First-principles data

CGa4Cl6O (R3m, #160) was studied in DFT-LDA, where its electron band mass equals 1.16 m_e.

Ba4SnGe3O12 (P1, #1) (-1% (001) biaxial strain) was studied in r2SCAN meta-GGA, where its electron band mass equals 0.55 m_e.

C6H14S5 (C2) (at 3 GPa) was studied in rVV10, where its electron band mass equals 1.05 m_e.

Within mBEEF, C46H54Si2 (P-1) (remark: doubtful) is found to have an electron band mass of 4.97 m_e.